CCSD(T)//ωB97X-D3(BJ) predicts that gas-phase abstraction from Sn(CH3)4 by atomic chlorine to form Sn(CH2)(CH3)3 and HCl (remark: the same calculation in ωB97M-V missed its lab check on activation energies; the saddle lies below the separated products; its basis overbinds saddles with such heavy atoms, so the barrier is probably too low) has a ΔH‡(298 K) relative to separated reactants on the doublet surface of -10.5 kJ/mol.
r²SCAN ΔSCF on r²SCAN+rVV10 geometries predicts that a C atom (in a molecule with no bond to the surface; bonded to 2 O and C) of intact adsorbed tBuCOOH on α-cristobalite SiO2(101) surface with 2.4 OSi(CH3)3 and 2.4 OH groups per nm² (adsorption density 0.61 nm⁻²) (remark: not checked against measurements; one of several forms of this termination; at best metastable, as a reacted form is lower) has a core-level C 1s binding-energy shift (relative to C bonded to 2 O and C in gaseous tBuCOOH) of -0.87 eV, an initial-state part of the C 1s shift (relative to C bonded to 2 O and C in gaseous tBuCOOH) of 0.10 eV and a final-state (screening) part of the C 1s shift (relative to C bonded to 2 O and C in gaseous tBuCOOH) of -0.97 eV.
rev-vdW-DF2 gives one Pb atom on free-standing monolayer 1H-TaS2 with two S vacancies, one in each face and as close as they can be (where it lands) a distance of closest approach between Pb and S atoms of 2.96 angstrom.
HSE06 hybrid DFT predicts that Se on As's site next to a vacancy of As in zinc-blende GaAs [F-43m] (net spin 0 μB at charge +2 and 1 μB at charge +1) (remark: one charge is never the lowest (negative U); the pair isn't bound at some charges; the carrier changes its orbital on the way; one vibration describes it poorly; from an extrapolated curve; such barriers missed their lab check, and real ones can be far lower) has a classical thermal barrier for electron capture from the 1D configuration-coordinate model, starting charge state +2 of 0.02 eV.
rev-vdW-DF2 gives the surface reaction HCOOH(ads) → CHOH(ads) + O(ads) on Rh(211) precovered with 1.7 ethylcyclopentadienyl groups per nm² (surface cell area 1.78 nm²) (remark: this method missed its lab check on clean surfaces' barriers; the clean surface's cell may differ in width) a transition-state energy relative to that on the clean surface, both referenced to the gas phase of -0.05 eV.
HSE06 on r²SCAN geometries predicts that an O atom (bonded to 3 In and 1 Zn; 3.41 Å from the defect) at an O vacancy holding two H (charge +2; as one H on metal and a hydroxyl; the missing O was bonded to 4 In; nearest metals In at 1.9 Å, In at 2.0 Å, In at 2.4 Å, In at 2.6 Å and In at 3.3 Å) in a-In-Zn-O (cation ratio In:Zn = 2:1) (remark: such values missed their lab check; a learned potential made the glass; includes a lasting rearrangement of the glass) has a C_Q(¹⁷O) of 1.37 MHz.
optB88-vdW//rev-vdW-DF2 gives SiHC(CH3)(NCH3)2 adsorbed on Ni/Si-terminated NiSi(010) (axes b < a < c) (remark: the same calculation in rev-vdW-DF2 missed its lab check) a formation energy w.r.t. CH4(g) + NH3(g) + SiH4(g) + H2(g) of 2.34 eV.
optB88-vdW//rev-vdW-DF2 predicts that the reaction Ru(C2H5)Cp(CO)2* → Ru(C2H5)(CO)2* + (Cp)* on Ru(10-15) precovered with 1.8 (Cp) per nm² (1.69 nm² cell) (remark: the same calculation in rev-vdW-DF2 missed its lab check on clean surfaces' barriers; the barrier may be far too high, as the path may not begin at the reactant's lowest pose; DFT didn't follow the whole path; it binds differently on the clean surface; the clean surface's value is doubtful) has a transition-state energy relative to that on the clean surface, both referenced to the gas phase of 1.00 eV.
B2GP-PLYP-D3(BJ)//ωB97X-D3(BJ) predicts that gas-phase DEA of AsCl2(hmds) releasing the bis(trimethylsilyl)amide anion and neutral AsCl2 (hmds: bis(trimethylsilyl)amido) (remark: not checked against measurements) has a thermochemical threshold E_th(0 K) of 0.71 eV.
harmonic transition-state theory on optB88-vdW//rev-vdW-DF2 gives CH3CH(CH2)CH3 transfer from adsorbed Al(CH3CH(CH2)CH3)2Cl to the Al-terminated Ni2Al3(10-11) surface to leave adsorbed Al(CH3CH(CH2)CH3)Cl (remark: the same calculation in rev-vdW-DF2 missed its lab check on barriers) a log10 of the forward rate constant in s⁻¹ at 200 °C of 7.6, a log10 of the forward rate constant in s⁻¹ at 300 °C of 8.5, a log10 of the forward rate constant in s⁻¹ at 400 °C of 9.1, a log10 of the reverse reaction rate per site in s⁻¹ at unit coverages and 300 °C of 5.5 and a reactive sticking coefficient at 300 °C (log10) of 0.0.
HSE06 hybrid DFT predicts that a vacant Si site near the interface of Al2O3 on 4H-SiC(0001) (depth 3.3 Å in 4H-SiC from interface 1, Si-face (0001) 4H-SiC/Al2O3, 4-fold C-coordinated site) (remark: one site in one model; this method missed its lab check) has an optical charge-transition level from charge -2 to -3, relative to the 4H-SiC VBM of 3.12 eV, a relaxation energy after the vertical transition from charge -2 to -3 of 0.38 eV, an optical charge-transition level from charge -3 to -2, relative to the 4H-SiC VBM of 2.35 eV, a relaxation energy after the vertical transition from charge -3 to -2 of 0.38 eV and an offset ΔQ of the potential energy minima in the configuration coordinate diagram, -2/-3 of 1.0 amu^½ Å.
RPBE on r²SCAN geometries predicts that Ge on Nb's site in amorphous NbN (mean over sites) (remark: not checked against measurements; a learned potential made the glass; some hops differ from the host atom's; other atoms move most in some hops; some hops don't start from their lowest state; sites were chosen for an easy hop of the host's atom) has a vacancy-assisted diffusion activation energy measured from the Nb self-diffusion value (difference of migration barriers, less the binding to the vacancy) of -0.67 eV.